[BEEF-vdW] orthorhombic La2Ag3Pd in No. 25: V/N = 25 Å³/atom